compound, symmetry, system, method, remark, result
amorphous In-Ga-Zn oxide (In:Ga:Zn = 2:1:3), -, "In atom (with a share of the trapped electrons; neighbours O at 2.23, 2.31 and 2.32 Å; nearest metal Zn at 3.07 Å; 4.09 Å from the defect) at interstitial H (charge -1; as a hydroxyl; nearest metals Zn at 2.3 Å, In at 2.5 Å, Zn at 2.6 Å, In at 2.8 Å and In at 2.8 Å)", HSE06 ΔSCF on r2SCAN geometries, "not checked against measurements; a learned potential made the glass; it may ionize in a larger cell; metals trap two of the electrons, and in HSE06 such forms are almost never as stable as charge +1; without the cell's charged background, about 0.2 eV higher per unit of positive charge", ΔEB(In 3d) with respect to the pristine-film In average -0.88 eV
"In-Ga-Zn oxide (amorphous, 3:2:1 metal atomic ratio)", -, "In atom (with a share of the trapped electrons; neighbours O at 2.11, 2.18, 2.21 and 2.37 Å; nearest metal In at 2.88 Å; 5.15 Å from the defect) at interstitial H (charge -1; as a hydroxyl; nearest metals Zn at 2.4 Å, Zn at 2.6 Å, Ga at 2.7 Å, In at 2.7 Å and In at 3.0 Å)", LAK ΔSCF on r2SCAN geometries, "not checked against measurements; a learned potential made the glass; metals trap two of the electrons, and in HSE06 such forms are almost never as stable as charge +1; includes a lasting rearrangement of the glass; without the cell's charged background, about 0.2 eV higher per unit of positive charge", ΔEB(In 3d) with respect to the pristine-film In average -0.13 eV
In2O3 in the amorphous state, -, metal with a share of the trapped electrons at an O vacancy (charge 0), r2SCAN ΔSCF, not checked against measurements; a learned potential made the glass; most sites may ionize in a larger cell; some sites aren't minima in HSE06; some sites include a lasting rearrangement of the glass, "mean In 3d core-level binding-energy shift over 37 In sites (relative to the In mean in the defect-free film) -0.28 eV; lower end of the range of In 3d binding-energy shifts ΔEb at 37 In sites (zero at the In mean of the film without defects) -0.84 eV; Eb(In 3d, highest of 37 In sites) − Eb(In 3d, defect-free film mean) 0.21 eV; 1σ of the In 3d CLS (N = 37 sites with In as that atom) 0.20 eV; average In 3d chemical shift for indium bonded to 3 O (5 sites, relative to the mean indium binding energy in the defect-free film) -0.40 eV; average In 3d chemical shift for indium bonded to 4 O (21 sites, relative to the mean indium binding energy in the defect-free film) -0.25 eV"
amorphous In-Ga oxide (In:Ga = 2:1), -, "In atom (neighbours O at 2.01, 2.09, 2.10, 2.17 and 2.63 Å; nearest metal Ga at 3.07 Å), defect-free, quenched sample 8", HSE06 ΔSCF on r2SCAN geometries, not checked against measurements; a learned potential made the glass, ΔEB(In 3d) with respect to the pristine-film In average 0.59 eV
amorphous HfO2 on amorphous InGaZnO4, -, In atom (bonded to 5 O at 2.03 to 2.26 Å; 3.2 Å from the defect's centre; 0.2 Å into the amorphous InGaZnO4 from the interface) at an O vacancy (charge +2; 1.9 Å into the amorphous HfO2 from the interface) in a stack, HSE06 ΔSCF, atoms' shifts narrowly missed their lab check; one small model of the interface; includes a wider rearrangement of the stack; atoms move off their sites; the defect has rebonded away from its first site, "EB(In 3d, with defect) − EB(In 3d, same atom without defect) 0.13 eV"
non-crystalline Al2O3 layer over a non-crystalline In3GaZn2O8 underlayer, -, In atom (bonded to 4 O at 2.04 to 2.32 Å and 1 Zn at 2.95 Å; 2.0 Å from the defect's centre; 7.0 Å into the amorphous In3GaZn2O8 from the interface) at an O vacancy (charge 0; 5.2 Å into the amorphous In3GaZn2O8 from the interface) in a stack, PBEsol ΔSCF on HSE06 geometries, atoms' shifts narrowly missed their lab check; one small model of the interface, "In 3d CLS vs. mean BE inside defect-free a-In3GaZn2O8 -0.05 eV; In 3d ΔBE (initial-state part, ref. mean BE inside a-In3GaZn2O8 without the defect) 0.40 eV; screening contribution to the In 3d binding-energy shift with respect to the average inside the a-In3GaZn2O8 without the defect -0.45 eV"
"In-Ga-Zn oxide (amorphous, 5:1:3 metal atomic ratio)", -, "In atom (with a share of the trapped electrons; neighbours O at 2.08, 2.12, 2.17 and 2.59 Å; nearest metal In at 3.03 Å; 1.7 Å from the defect) at an O vacancy (charge 0; the missing O was bonded to 2 In, 1 Ga and 1 Zn; nearest metals In at 1.7 Å, In at 1.9 Å, Zn at 2.6 Å, Ga at 3.2 Å and Ga at 3.3 Å)", LAK ΔSCF on r2SCAN geometries, not checked against measurements; a learned potential made the glass, ΔEB(In 3d) with respect to the pristine-film In average -0.29 eV
amorphous In-Ga-Zn oxide (In:Ga:Zn = 3:1:2), -, "In atom (with a share of the trapped electrons; neighbours O at 2.10, 2.20, 2.33 and 2.42 Å; nearest metal In at 2.78 Å; 1.88 Å from the defect) at an O vacancy (charge 0; the missing O was bonded to 3 In and 1 Ga; nearest metals In at 1.9 Å, In at 2.1 Å, In at 2.3 Å, Ga at 2.9 Å and Zn at 3.3 Å)", HSE06 ΔSCF on r2SCAN geometries, not checked against measurements; a learned potential made the glass, ΔEB(In 3d) with respect to the pristine-film In average -0.30 eV
amorphous In-Zn oxide (In:Zn = 1:1), -, "In atom (neighbours O at 2.13, 2.14, 2.15, 2.15, 2.27 and 2.51 Å; nearest metal In at 3.24 Å; 2.68 Å from the defect) at interstitial H (charge +1; as a hydroxyl; nearest metals In at 2.6 Å, In at 2.7 Å, In at 2.7 Å, In at 2.8 Å and In at 2.9 Å)", r2SCAN ΔSCF, "not checked against measurements; a learned potential made the glass; without the cell's charged background, about 0.2 eV higher per unit of positive charge", ΔEB(In 3d) with respect to the pristine-film In average 0.45 eV
"indium gallium oxide (amorphous, 1 In per 5 Ga)", -, metal with a share of the trapped electrons at an O vacancy (charge 0), r2SCAN ΔSCF, not checked against measurements; a learned potential made the glass; some sites include a lasting rearrangement of the glass, "mean In 3d core-level binding-energy shift over 11 In sites (relative to the In mean in the defect-free film) -0.34 eV; lower end of the range of In 3d binding-energy shifts ΔEb at 11 In sites (zero at the In mean of the film without defects) -0.68 eV; Eb(In 3d, highest of 11 In sites) − Eb(In 3d, defect-free film mean) 0.02 eV; 1σ of the In 3d CLS (N = 11 sites with In as that atom) 0.24 eV; average In 3d chemical shift for indium bonded to 4 O (7 sites, relative to the mean indium binding energy in the defect-free film) -0.33 eV; average In 3d chemical shift for indium bonded to 5 O (3 sites, relative to the mean indium binding energy in the defect-free film) -0.49 eV"
amorphous InGaZnO4 of low density (5.53 g/cm³), -, "In atom (with a share of the trapped electrons; neighbours O at 2.18, 2.20, 2.29, 2.33 and 2.41 Å; nearest metal In at 3.11 Å; 1.89 Å from the defect) at an O vacancy with one H 2.6 Å away (charge -1; as H on metal; the missing O was bonded to 2 In and 1 Zn; the metals nearest to the vacant site are In at 1.5 Å, In at 1.9 Å, Zn at 3.3 Å, Zn at 3.4 Å and Zn at 3.5 Å)", r2SCAN ΔSCF, "not checked against measurements; a learned potential made the glass; the structure isn't a minimum in HSE06; metals trap two of the electrons, and in HSE06 such forms are almost never as stable as charge +1; without the cell's charged background, about 0.2 eV higher per unit of positive charge", ΔEB(In 3d) with respect to the pristine-film In average 0.04 eV
"In-Ga-Zn oxide (amorphous, 10:1:1 metal atomic ratio)", -, "In atom (with a share of the trapped electrons; neighbours O at 2.16, 2.21, 2.21 and 2.35 Å; nearest metal In at 3.00 Å; 1.96 Å from the defect) at an O vacancy (charge 0; the missing O was bonded to 4 In; nearest metals In at 1.7 Å, In at 2.0 Å, In at 2.5 Å, In at 2.9 Å and Zn at 3.7 Å)", r2SCAN ΔSCF, not checked against measurements; a learned potential made the glass, ΔEB(In 3d) with respect to the pristine-film In average -0.19 eV
"In-Ga-Zn oxide (amorphous, 2:3:1 metal atomic ratio)", -, "In atom (with a share of the trapped electrons; neighbours O at 2.11, 2.12 and 2.12 Å; nearest metal In at 2.70 Å; 3.25 Å from the defect) at interstitial H (charge -1; as a hydroxyl; nearest metals Ga at 2.4 Å, Ga at 2.5 Å, In at 2.6 Å, Ga at 2.8 Å and In at 3.2 Å)", HSE06 ΔSCF on r2SCAN geometries, "not checked against measurements; a learned potential made the glass; the structure isn't a minimum in HSE06; metals trap two of the electrons, and in HSE06 such forms are almost never as stable as charge +1; without the cell's charged background, about 0.2 eV higher per unit of positive charge", ΔEB(In 3d) with respect to the pristine-film In average -0.27 eV
monoclinic HfO2, P2_1/c, "vacancy–In defect pair (VO–InHf), charge -3, on the O site with 3 Hf at 2.04 to 2.14 Å, atom: In with 4 O at 2.14 to 2.77 Å, part of the defect", PBEsol ΔSCF on r2SCAN geometries, "such values missed their lab check, which had only other elements", In 3d core-level binding energy shift relative to substitutional In on the Hf site in charge state -1 -0.93 eV
"In-Ga-Zn oxide (amorphous, 5:1:6 metal atomic ratio)", -, "In atom (with a share of the trapped electrons; neighbours O at 2.08, 2.16 and 2.19 Å; H at 2.24 Å; nearest metal Zn at 2.56 Å; 1.97 Å from the defect) at an O vacancy with one H 3.7 Å away (charge -1; as H on metal; the missing O was bonded to 2 In and 2 Zn; the metals nearest to the vacant site are Zn at 1.8 Å, In at 2.0 Å, Zn at 2.3 Å, In at 2.7 Å and In at 3.4 Å)", HSE06 ΔSCF on r2SCAN geometries, "not checked against measurements; a learned potential made the glass; it may ionize in a larger cell; metals trap two of the electrons, and in HSE06 such forms are almost never as stable as charge +1; without the cell's charged background, about 0.2 eV higher per unit of positive charge", ΔEB(In 3d) with respect to the pristine-film In average -0.81 eV
"indium zinc oxide (amorphous, 1 In per 3 Zn)", -, "In atom (with a share of the trapped electrons; neighbours O at 2.21, 2.24 and 2.31 Å; nearest metal Zn at 2.84 Å; 2.73 Å from the defect) at interstitial H (charge -1; as a hydroxyl; nearest metals Zn at 2.3 Å, Zn at 2.4 Å, Zn at 2.4 Å, In at 2.7 Å and Zn at 2.8 Å)", HSE06 ΔSCF on r2SCAN geometries, "not checked against measurements; a learned potential made the glass; it may ionize in a larger cell; metals trap two of the electrons, and in HSE06 such forms are almost never as stable as charge +1; includes a lasting rearrangement of the glass; without the cell's charged background, about 0.2 eV higher per unit of positive charge", ΔEB(In 3d) with respect to the pristine-film In average -0.73 eV
"indium gallium oxide (amorphous, 1 In per 1 Ga)", -, "In atom (with a share of the trapped electrons; neighbours O at 2.15, 2.15, 2.16 and 2.32 Å; nearest metal Ga at 2.96 Å; 1.74 Å from the defect) at an O vacancy (charge 0; the missing O was bonded to 3 In and 1 Ga; nearest metals In at 1.7 Å, Ga at 1.8 Å, In at 2.2 Å, In at 2.6 Å and Ga at 3.0 Å)", r2SCAN ΔSCF, not checked against measurements; a learned potential made the glass, ΔEB(In 3d) with respect to the pristine-film In average -0.81 eV
"In-Ga-Zn oxide (amorphous, 3:1:1 metal atomic ratio)", -, "In atom (with a share of the trapped electrons; neighbours O at 2.14, 2.15, 2.23 and 2.41 Å; nearest metal In at 2.85 Å; 4.0 Å from the defect) at interstitial H (charge -1; as a hydroxyl; nearest metals Zn at 2.3 Å, In at 2.5 Å, Zn at 2.5 Å, In at 2.7 Å and In at 3.0 Å)", r2SCAN ΔSCF, "not checked against measurements; a learned potential made the glass; metals trap two of the electrons, and in HSE06 such forms are almost never as stable as charge +1; without the cell's charged background, about 0.2 eV higher per unit of positive charge", ΔEB(In 3d) with respect to the pristine-film In average -0.48 eV
"indium zinc oxide (amorphous, 1 In per 2 Zn)", -, "In atom (with a share of the trapped electrons; neighbours O at 2.22, 2.23 and 2.26 Å; nearest metal Zn at 2.87 Å; 4.03 Å from the defect) at an O vacancy holding one H (charge -1; as H on metal; the missing O was bonded to 4 Zn; nearest metals Zn at 1.7 Å, Zn at 1.8 Å, Zn at 2.3 Å, Zn at 3.2 Å and Zn at 3.4 Å)", HSE06 ΔSCF on r2SCAN geometries, "not checked against measurements; a learned potential made the glass; it may ionize in a larger cell; metals trap two of the electrons, and in HSE06 such forms are almost never as stable as charge +1; includes a lasting rearrangement of the glass; without the cell's charged background, about 0.2 eV higher per unit of positive charge", ΔEB(In 3d) with respect to the pristine-film In average -0.26 eV
amorphous In-Ga oxide (In:Ga = 1:2), -, "In atom (neighbours O at 2.07, 2.08, 2.09, 2.10 and 2.59 Å; nearest metal Ga at 3.14 Å; 2.73 Å from the defect) at interstitial H (charge +1; as a hydroxyl; nearest metals Ga at 2.3 Å, Ga at 2.7 Å, In at 2.7 Å, Ga at 2.8 Å and Ga at 2.9 Å)", LAK ΔSCF on r2SCAN geometries, "not checked against measurements; a learned potential made the glass; includes a lasting rearrangement of the glass; without the cell's charged background, about 0.2 eV higher per unit of positive charge", ΔEB(In 3d) with respect to the pristine-film In average 0.28 eV
"indium zinc oxide (amorphous, 2 In per 1 Zn)", -, nearest metal to an H on metal at an O vacancy holding two H (charge 0), HSE06 ΔSCF on r2SCAN geometries, not checked against measurements; a learned potential made the glass; some sites aren't minima in HSE06; some sites include a lasting rearrangement of the glass, "mean In 3d core-level binding-energy shift over 12 In sites (relative to the In mean in the defect-free film) -0.07 eV; lower end of the range of In 3d binding-energy shifts ΔEb at 12 In sites (zero at the In mean of the film without defects) -0.57 eV; Eb(In 3d, highest of 12 In sites) − Eb(In 3d, defect-free film mean) 0.27 eV; 1σ of the In 3d CLS (N = 12 sites with In as that atom) 0.28 eV; chemical shift of the In 3d binding energy with respect to its average in the defect-free film, averaged over the 6 In atoms bound to 4 O and 1 H 0.07 eV; chemical shift of the In 3d binding energy with respect to its average in the defect-free film, averaged over the 5 In atoms bound to 5 O and 1 H -0.30 eV"
bilayer model 2 of a-SiO2 on top of a-InGaZnO4, -, In atom (bonded to 5 O at 2.03 to 2.20 Å; 4.3 Å from the defect's centre; 1.4 Å into the amorphous InGaZnO4 from the interface) at an O vacancy with added H (charge +3; 0.3 Å into the amorphous InGaZnO4 from the interface) in a stack, r2SCAN ΔSCF on HSE06 geometries, atoms' shifts narrowly missed their lab check; one small model of the interface; includes a wider rearrangement of the stack; atoms move off their sites; the passivant doesn't stay bonded at the defect, "EB(In 3d, with defect) − EB(In 3d, same atom without defect) 0.83 eV"
zinc-blende InP, -, "Hg-on-In substitution (HgIn), charge -1, atom: In with 4 P at 2.53 to 2.57 Å, 4.2 Å from the defect", r2SCAN ΔSCF, "such values missed their lab check, which had only other elements; one k-point can split like atoms by about 0.3 eV", In 3d core-level shift relative to the perfect crystal -0.30 eV; initial-state contribution to the In 3d core-level shift relative to the perfect crystal -0.29 eV; final-state contribution to the In 3d core-level shift relative to the perfect crystal -0.01 eV
"In-Ga-Zn oxide (amorphous, 4:1:1 metal atomic ratio)", -, "In atom (neighbours O at 2.07, 2.15, 2.18 and 2.19 Å; H at 1.82 Å; nearest metal Zn at 2.88 Å; 1.82 Å from the defect) at an O vacancy holding one H (charge -1; as H on metal; the missing O was bonded to 3 In; nearest metals In at 1.4 Å, In at 2.2 Å, In at 2.6 Å, In at 3.6 Å and Ga at 3.8 Å)", HSE06 ΔSCF on r2SCAN geometries, "not checked against measurements; a learned potential made the glass; metals trap two of the electrons, and in HSE06 such forms are almost never as stable as charge +1; includes a lasting rearrangement of the glass; without the cell's charged background, about 0.2 eV higher per unit of positive charge", ΔEB(In 3d) with respect to the pristine-film In average -0.17 eV
"indium gallium oxide (amorphous, 3 In per 1 Ga)", -, "In atom (neighbours O at 2.12, 2.15, 2.18, 2.26 and 2.34 Å; H at 1.90 Å; nearest metal In at 3.22 Å; 1.9 Å from the defect) at two interstitial H from a split H2 (charge 0; as one H on metal and a hydroxyl; the metals nearest to either H are In at 1.9 Å, In at 2.4 Å, Ga at 2.4 Å, In at 2.5 Å and In at 2.9 Å)", r2SCAN ΔSCF, not checked against measurements; a learned potential made the glass, ΔEB(In 3d) with respect to the pristine-film In average -0.04 eV
"In-Ga-Zn oxide (amorphous, 2:1:1 metal atomic ratio)", -, "In atom (with a share of the trapped electrons; neighbours O at 2.16, 2.24, 2.26 and 2.27 Å; nearest metal In at 2.87 Å; 1.71 Å from the defect) at an O vacancy with one H 2.6 Å away (charge -1; as H on metal; the missing O was bonded to 3 In; the metals nearest to the vacant site are In at 1.7 Å, In at 1.8 Å, In at 2.3 Å, In at 3.1 Å and Ga at 3.4 Å)", LAK ΔSCF on r2SCAN geometries, "not checked against measurements; a learned potential made the glass; it may ionize in a larger cell; metals trap two of the electrons, and in HSE06 such forms are almost never as stable as charge +1; without the cell's charged background, about 0.2 eV higher per unit of positive charge", ΔEB(In 3d) with respect to the pristine-film In average -0.48 eV
wurtzite GaN, P6_3mc, "Be–In defect pair (Be_i–In_Ga), charge +2, atom: In with 4 N at 2.09 to 2.21 Å, part of the defect", HSE06 ΔSCF on r2SCAN geometries, "such values missed their lab check, which had only other elements", In 3d core-level binding energy shift relative to substitutional In on the Ga site in charge state 0 1.05 eV
"In-Ga-Zn oxide (amorphous, 1:1:4 metal atomic ratio)", -, "In atom (with a share of the trapped electrons; neighbours O at 2.06, 2.09 and 2.13 Å; nearest metal Zn at 2.76 Å; 1.78 Å from the defect) at an O vacancy (charge 0; the missing O was bonded to 1 In and 2 Zn; nearest metals Zn at 1.6 Å, Zn at 1.7 Å, In at 1.8 Å, Zn at 2.8 Å and In at 3.0 Å)", HSE06 ΔSCF on r2SCAN geometries, not checked against measurements; a learned potential made the glass, ΔEB(In 3d) with respect to the pristine-film In average -0.54 eV
"In-Ga-Zn oxide (amorphous, 1:1:2 metal atomic ratio)", -, "In atom (with a share of the trapped electrons; neighbours O at 2.13, 2.18, 2.24 and 2.39 Å; nearest metal Ga at 2.73 Å; 1.68 Å from the defect) at an O vacancy (charge 0; the missing O was bonded to 2 In and 1 Ga; nearest metals Ga at 1.5 Å, In at 1.7 Å, In at 2.2 Å, Ga at 3.3 Å and Ga at 3.5 Å)", r2SCAN ΔSCF, not checked against measurements; a learned potential made the glass, ΔEB(In 3d) with respect to the pristine-film In average -0.30 eV
"In-Ga-Zn oxide (amorphous, 1:4:1 metal atomic ratio)", -, "In atom (with a share of the trapped electrons; neighbours O at 2.19 and 2.22 Å; nearest metal Ga at 3.28 Å; 2.49 Å from the defect) at an O vacancy holding one H (charge -1; as H on metal; the missing O was bonded to 1 In and 2 Ga; nearest metals Ga at 1.8 Å, Ga at 2.0 Å, In at 2.5 Å, Zn at 3.3 Å and Ga at 3.4 Å)", HSE06 ΔSCF on r2SCAN geometries, "not checked against measurements; a learned potential made the glass; it may ionize in a larger cell; metals trap two of the electrons, and in HSE06 such forms are almost never as stable as charge +1; without the cell's charged background, about 0.2 eV higher per unit of positive charge", ΔEB(In 3d) with respect to the pristine-film In average -1.15 eV
amorphous In-Zn oxide (In:Zn = 5:1), -, "In atom (with a share of the trapped electrons; neighbours O at 2.10, 2.13, 2.17 and 2.22 Å; nearest metal Zn at 2.98 Å; 1.97 Å from the defect) at an O vacancy (charge 0; the missing O was bonded to 3 In and 1 Zn; nearest metals In at 2.0 Å, In at 2.2 Å, In at 2.5 Å, Zn at 3.3 Å and In at 3.5 Å)", HSE06 ΔSCF on r2SCAN geometries, not checked against measurements; a learned potential made the glass; it may ionize in a larger cell, ΔEB(In 3d) with respect to the pristine-film In average -0.81 eV
"In-Ga-Zn oxide (amorphous, 1:3:6 metal atomic ratio)", -, "In atom (with a share of the trapped electrons; neighbours O at 2.06, 2.13 and 2.15 Å; nearest metal In at 2.84 Å; 3.14 Å from the defect) at interstitial H (charge -1; as a hydroxyl; nearest metals Zn at 2.5 Å, Zn at 2.6 Å, In at 2.7 Å, In at 2.8 Å and In at 3.1 Å)", HSE06 ΔSCF on r2SCAN geometries, "not checked against measurements; a learned potential made the glass; metals trap two of the electrons, and in HSE06 such forms are almost never as stable as charge +1; without the cell's charged background, about 0.2 eV higher per unit of positive charge", ΔEB(In 3d) with respect to the pristine-film In average -0.14 eV